DFT results

When tetragonal AgSc2YO [P4/mmm] is calculated with DFT (r2SCAN), the shear modulus is 54.1 GPa, the Young's modulus E is 138 GPa, the Poisson's ratio is 0.27, the volumetric mass density is 5.47 g/cm³, the bulk modulus −V(∂P/∂V) is 99.9 GPa and the A^U is 0.39.